DFT results

| crystal | symmetry | system | method | remark | result |
|---|---|---|---|---|---|
| tetragonal OsB₄ | P4₂/nmc | - | HSE06 | - | calculated Eg^dir 3.08 eV; calculated band-gap energy (incl. SOC) 2.75 eV; mass density 9.90 g/cm^3; E_hull (compound itself excluded from the hull) 49 meV atom⁻¹ |
| Ca5Sb2Te2 | Cmce | (100) surface | r2SCAN+rVV10 | - | IP 3.9 eV |
| trigonal Li₆Zn₂In₄Ga₈Se₁₂S₅ | P3m1 | gap: HSE06, wavelength: 589, thickness: 500 | r2SCAN with spin-orbit coupling, by independent particles and with the shift to HSE06's gap | rough | optical absorption coefficient at 589 nm including spin-orbit coupling 1.76 per μm |
| trigonal KAu₅Ga₈ | P-3m1 | - | r²SCAN | - | rigidity modulus 13 GPa; modulus of elasticity 37 GPa |